{"formula": "HCOOH(ads) → HCOO(ads) + H(ads) on Me-amd-precovered (2.5 nm⁻²) Ir(111)", "case": "1.61 nm² cell, Me-amd: N,N'-dimethylacetamidinate", "xc": "harmonic transition-state theory on optB88-vdW//rev-vdW-DF2", "remark": "the same calculation in rev-vdW-DF2 missed its lab check on clean surfaces' barriers; the barrier may be too high, as the path starts above the reactants' lowest state; any barrier to entering the layer is left out", "base-10 logarithm of the reaction probability per incident gas molecule at 300 °C, if not blocked by the layer": 0.0}
{"formula": "reaction Ru(CH2CHCHCH2)(PhEt)* → Ru(CH2CHCHCH)(PhEt)* + H* on Ru(10-15) precovered with 1.2 PhEt per nm²", "case": "1.69 nm² cell, PhEt: ethylbenzene", "xc": "harmonic transition-state theory on RPBE//rev-vdW-DF2", "remark": "may be too fast, as any rise to the separated fragments isn't counted", "base-10 logarithm of the reaction probability per incident gas molecule at 300 °C, if not blocked by the layer": 0.0}
{"formula": "decomposition of Al(CH3)2Cl* to Al(CH3)Cl* + CH3* on N(CH3)2-covered Al/Sc-terminated Al3Sc(111) at 4.3 N(CH3)2/nm²", "case": "1.16 nm² cell", "xc": "harmonic transition-state theory on rev-vdW-DF2", "remark": "this method missed its lab check on clean surfaces' barriers; the saddle has no imaginary mode on a rigid slab; the layer rearranges into a higher form than its reference, and a lower one may exist; may be too fast, as any rise to the separated fragments isn't counted", "base-10 logarithm of the reaction probability per incident gas molecule at 300 °C, if not blocked by the layer": -15.6}
{"formula": "Al(CH3)3* → Al(CH3)2* + CH3* on N(CH3)2/Mo(321) (N(CH3)2 precoverage = 3.6 nm⁻²)", "case": "1.11 nm² cell", "xc": "harmonic transition-state theory on optB88-vdW//rev-vdW-DF2", "remark": "the same calculation in rev-vdW-DF2 missed its lab check on clean surfaces' barriers; the layer rearranges into a higher form than its reference, and a lower one may exist; may be too fast, as any rise to the separated fragments isn't counted", "base-10 logarithm of the reaction probability per incident gas molecule at 300 °C, if not blocked by the layer": -3.7}
{"formula": "cleavage of SiHCl3* into SiCl3* + H* on a Mo3Si(110) slab terminated by Si and pre-covered by 3.7 N(CH3)2 per nm²", "case": "1.35 nm² cell", "xc": "harmonic transition-state theory on rev-vdW-DF2", "remark": "this method missed its lab check on clean surfaces' barriers; the layer rearranges into a higher form than its reference, and a lower one may exist; the search may have missed a lower arrangement of the layer; any barrier to entering the layer is left out; may be too fast, as any rise to the separated fragments isn't counted", "base-10 logarithm of the reaction probability per incident gas molecule at 300 °C, if not blocked by the layer": -6.6}
{"formula": "IrCl(CO)3* → Ir(CO)3* + Cl* on Si-terminated IrSi(011) (b < a < c) with 7.6 Si nm⁻² preadsorbed", "case": "1.57 nm² cell", "xc": "harmonic transition-state theory on rev-vdW-DF2", "remark": "this method missed its lab check on clean surfaces' barriers; no saddle, as the path falls straight to the products; may be too fast, as any rise to the separated fragments isn't counted", "reactive sticking coefficient at 300 °C (log10)": 0.0}
{"formula": "reaction TiCpCl3* → Ti(cyclo[CCHCHCHCH])Cl3* + H* on Si-terminated C54-TiSi2(111) precovered with 8.8 Si per nm²", "case": "1.36 nm² cell", "xc": "harmonic transition-state theory on RPBE//rev-vdW-DF2", "remark": "the barrier may be far too high, as the top wasn't joined to the reactant; no saddle, as the path falls straight to the products; may be too fast, as any rise to the separated fragments isn't counted", "reactive sticking coefficient at 300 °C (log10)": -19.0}
{"formula": "reaction Mo((CH3)3CN)2(N(CH3)2)2* → Mo((CH3)3CN)(N(CH3)2)2* + (CH3)3CN* on Si-terminated tetragonal MoSi2(112) precovered with 19.4 Mo per nm²", "case": "1.65 nm² cell", "xc": "harmonic transition-state theory on RPBE//rev-vdW-DF2", "remark": "only an estimate, as no saddle converged; may be too fast, as any rise to the separated fragments isn't counted", "reactive sticking coefficient at 300 °C (log10)": 0.0}
{"formula": "CH3CH2I* dissociation into CH3CHI* + H* on the Rh(111) surface at an acac coverage of 1.9 nm⁻²", "case": "1.57 nm² cell, acac: acetylacetonate", "xc": "harmonic transition-state theory on rev-vdW-DF2", "remark": "this method missed its lab check on clean surfaces' barriers; any barrier to entering the layer is left out", "base-10 logarithm of the reaction probability per incident gas molecule at 300 °C, if not blocked by the layer": -0.3}
{"formula": "reaction Cu(hfac)(cod)* → Cu(cyclo[CCH2CH2CHCHCH2CH2CH])(hfac)* + H* on Al-terminated θ-CuAl2(001) precovered with 21.9 Cu per nm²", "case": "1.83 nm² cell, cod: 1,5-cyclooctadiene, hfac: hexafluoroacetylacetonate", "xc": "harmonic transition-state theory on rev-vdW-DF2", "remark": "this method missed its lab check on clean surfaces' barriers; the surface itself rearranges; counts from the reactant's rearranged layer; the layer is metastable; may be too fast, as any rise to the separated fragments isn't counted", "reactive sticking coefficient at 300 °C (log10)": 0.0}
{"formula": "reaction Ni(CH2CHCH2)(Cp)* → Ni(Cp)* + CH2CHCH2* on Si-terminated NiSi2(111) precovered with 5.2 I per nm²", "case": "1.15 nm² cell", "xc": "harmonic transition-state theory on rev-vdW-DF2", "remark": "this method missed its lab check on clean surfaces' barriers; any barrier to entering the layer is left out; may be too fast, as any rise to the separated fragments isn't counted", "base-10 logarithm of the reaction probability per incident gas molecule at 300 °C, if not blocked by the layer": -2.2}
{"formula": "AlCl3(ads) → AlCl2(ads) + Cl(ads) on Al-terminated RuAl(100) at an Cl precoverage of 5.6 nm⁻²", "case": "1.07 nm² cell", "xc": "harmonic transition-state theory on RPBE//rev-vdW-DF2", "remark": "the saddle has no imaginary mode on a rigid slab; the search may have missed a lower arrangement of the layer; any barrier to entering the layer is left out; may be too fast, as any rise to the separated fragments isn't counted", "base-10 logarithm of the reaction probability per incident gas molecule at 300 °C, if not blocked by the layer": -6.3}
{"formula": "H loss from SiH4* to give SiH3* and H* on the Si-terminated (112) facet of tetragonal-phase WSi2 already carrying 18.5 W adatoms per nm²", "case": "1.24 nm² cell", "xc": "harmonic transition-state theory on rev-vdW-DF2", "remark": "this method missed its lab check on clean surfaces' barriers; the surface itself rearranges; the layer rearranges into a higher form than its reference, and a lower one may exist; the layer is metastable; only an estimate, as no saddle converged", "reactive sticking coefficient at 300 °C (log10)": 0.0}
{"formula": "splitting of surface-bound AlCl3 into adsorbed AlCl2 and one chlorine adatom on the aluminum-terminated (110) face of Al3Ta precovered with 5.7 iodine atoms per square nanometer", "case": "1.4 nm² cell", "xc": "harmonic transition-state theory on optB88-vdW//rev-vdW-DF2", "remark": "the same calculation in rev-vdW-DF2 missed its lab check on clean surfaces' barriers; any barrier to entering the layer is left out; may be too fast, as any rise to the separated fragments isn't counted", "base-10 logarithm of the reaction probability per incident gas molecule at 300 °C, if not blocked by the layer": -0.1}
{"formula": "reaction Ru(CO)4* → Ru(CO)3* + CO* on Ru/Si-terminated CsCl-type RuSi(110) precovered with 10.3 H per nm²", "case": "0.97 nm² cell", "xc": "harmonic transition-state theory on RPBE//rev-vdW-DF2", "remark": "the layer rearranges into a higher form than its reference, and a lower one may exist; only an estimate, as no saddle converged; may be too fast, as any rise to the separated fragments isn't counted", "base-10 logarithm of the reaction probability per incident gas molecule at 300 °C, if not blocked by the layer": 0.0}
{"formula": "reaction Si3H8* → SiH3SiH2* + SiH3* on Ni-terminated δ-Ni2Si(100) (axes b < a < c) precovered with 2.9 CH2CHCH2 per nm²", "case": "1.05 nm² cell", "xc": "harmonic transition-state theory on RPBE//rev-vdW-DF2", "remark": "the layer rearranges into a higher form than its reference, and a lower one may exist", "base-10 logarithm of the reaction probability per incident gas molecule at 300 °C, if not blocked by the layer": -10.7}